DFT results

Formula	Space group	Case	Method	Result
Hf2S3Te	#156	-	r2SCAN+rVV10	energy of formation -1.63 eV per atom
Ag2Cu2Te4Ti	#121	under biaxial strain of -0.75% in the (001) plane	HSE06 hybrid DFT	strain normal to the (001) plane 0.747 %